Computed values

cubic Cu3AsS4 (space group P-43m), ε_[110] = +1%, uniaxial / OFR2 / density of states within about 0.2 eV of the Fermi level 0.318 states/eV per atom / energy relative to the unstrained cell 0.452 meV/atom / uniaxial stress, positive in tension 0.707 GPa
orthorhombic InZnZr2 (space group Pmmm) / WC / density of states within about 0.2 eV of the Fermi level 0.758 states/eV per atom / mean Fermi velocity 3.488 10⁵ m/s
trigonal BaSi2 (space group P-3m1), -2.25% biaxial strain in the (11-20) plane, other dimensions held / SCAN+rVV10 / density of states within about 0.2 eV of the Fermi level 0.308 states/eV per atom / mean Fermi velocity 5.814 10⁵ m/s
trigonal AlIn2NAs2 (space group P3m1) / PBEsol / density of states within about 0.2 eV of the Fermi level 0.120 states/eV per atom / shear modulus (Hill average) 29.84 GPa / Young's modulus (Hill average) 78.96 GPa / elastic constant C11 115.6 GPa / elastic constant C12 53.19 GPa / elastic constant C13 47.12 GPa
orthorhombic Pt3Nb2 (space group Immm) / AM05 / density of states within about 0.2 eV of the Fermi level 0.574 states/eV per atom
tetragonal CuHfSi2 (space group P4/nmm) / MGGAC / density of states within about 0.2 eV of the Fermi level 0.378 states/eV per atom
orthorhombic GaSr2Si3 (space group Pmm2) / rev-vdW-DF2 / density of states within about 0.2 eV of the Fermi level 0.437 states/eV per atom
tetragonal Ga6NiCa (space group P4/mmm) / PBEsol / density of states within about 0.2 eV of the Fermi level 0.285 states/eV per atom / shear modulus (Hill average) 38.00 GPa / Young's modulus (Hill average) 97.94 GPa / elastic constant C11 129.0 GPa / elastic constant C12 35.62 GPa / elastic constant C13 59.25 GPa
orthorhombic ScGe2 (space group Cmcm), ε_[001] = +1.2%, uniaxial / LDA / density of states within about 0.2 eV of the Fermi level 0.370 states/eV per atom / energy relative to the unstrained cell 1.269 meV/atom / uniaxial stress, positive in tension 2.003 GPa
hexagonal AuPt5 (space group P-62m) / WC / density of states within about 0.2 eV of the Fermi level 1.699 states/eV per atom
HfTiAgCu (space group P4mm) / r2SCAN / density of states within about 0.2 eV of the Fermi level 0.558 states/eV per atom / mean Fermi velocity 4.067 10⁵ m/s / Drude plasma energy (mean over directions) 4.180 eV / Drude plasma energy (in the basal plane) 4.425 eV / Drude plasma energy (along c) 3.641 eV / resistivity times mean free path, ρλ (mean over directions) 12.87 10⁻¹⁶ Ω m²
cubic PtTi3 (space group Pm-3n), +1% biaxial strain parallel to (111) / HSEsol+SOC / density of states within about 0.2 eV of the Fermi level 0.829 states/eV per atom / energy relative to the unstrained cell 1.762 meV/atom / mean in-plane stress, positive in tension 1.840 GPa
tetragonal GaPt6Hf (space group P4/mmm) / PBEsol / density of states within about 0.2 eV of the Fermi level 0.524 states/eV per atom / shear modulus (Hill average) 87.61 GPa / Young's modulus (Hill average) 235.2 GPa / elastic constant C11 391.0 GPa / elastic constant C12 152.1 GPa / elastic constant C13 201.6 GPa
Be2Ta (space group P6/mmm), on the lattice of Be2Zr / LAK / density of states within about 0.2 eV of the Fermi level 0.360 states/eV per atom / mean Fermi velocity 5.501 10⁵ m/s
tetragonal GaPd8 (space group I4/mmm) / optPBE-vdW / density of states within about 0.2 eV of the Fermi level 1.188 states/eV per atom
orthorhombic Al5Cu3 (space group Fmm2) / PBEsol / density of states within about 0.2 eV of the Fermi level 0.316 states/eV per atom
tetragonal RbTl3S2 (space group P-4m2), external pressure of 0.5 GPa / WC / density of states within about 0.2 eV of the Fermi level 0.030 states/eV per atom
MgGe2HgTe4 (space group P2/m) / vdW-DF3-opt1 / density of states within about 0.2 eV of the Fermi level 0.274 states/eV per atom
hexagonal Lu (space group P63/mmc) / BLYP / density of states within about 0.2 eV of the Fermi level 1.781 states/eV per atom / mean Fermi velocity 2.828 10⁵ m/s
tetragonal AgPtCd2 (space group P4/mmm), using the Mg2PtAg cell parameters / HSE06 / density of states within about 0.2 eV of the Fermi level 0.253 states/eV per atom / mean Fermi velocity 11.62 10⁵ m/s
orthorhombic AlZn2LiLa (space group Imm2) / HSE06 / density of states within about 0.2 eV of the Fermi level 0.611 states/eV per atom
rhombohedral Ga2W (space group R-3m) / PBEsol / density of states within about 0.2 eV of the Fermi level 0.645 states/eV per atom / shear modulus (Hill average) 46.56 GPa / Young's modulus (Hill average) 126.5 GPa / elastic constant C11 186.5 GPa / elastic constant C12 126.2 GPa / elastic constant C13 130.9 GPa
hexagonal Cu3Ag2Pt (space group P-6m2) / AM05 / density of states within about 0.2 eV of the Fermi level 0.336 states/eV per atom
monoclinic SnHgPb2Se4 (space group P2/m) / rev-vdW-DF2 / density of states within about 0.2 eV of the Fermi level 0.151 states/eV per atom